{"compound": "TiB2", "space_group": "P6/mmm", "system": "C migration by the interstitial mechanism, in the fastest direction, within the (001) plane, under 1 bar each of CH4 and H2, as if the solution stayed dilute and no compound formed", "method": "r2SCAN+rVV10 + harmonic transition-state theory on rescaled r2SCAN geometries and vibrations", "remark": "not checked against measurements; one hop wasn't confirmed by a DFT saddle, so a barrier may be higher; reaching this path from the most stable site may cost more", "log10 of the permeability in atoms/(m s) (100 °C)": -70.5, "log10 of the permeability in atoms/(m s) (400 °C)": -27.0, "log10 of the permeability in atoms/(m s) (800 °C)": -6.6}
{"compound": "HfB2", "space_group": "P6/mmm", "system": "migration of the O interstitial, in the fastest direction, along [001], under 1 bar each of H2O and H2, as if the solution stayed dilute and no compound formed", "method": "r2SCAN+rVV10 + harmonic transition-state theory on rescaled r2SCAN geometries and vibrations", "remark": "not checked against measurements", "log10 of the permeability in atoms/(m s) (100 °C)": -48.7, "log10 of the permeability in atoms/(m s) (400 °C)": -17.8, "log10 of the permeability in atoms/(m s) (800 °C)": -3.3}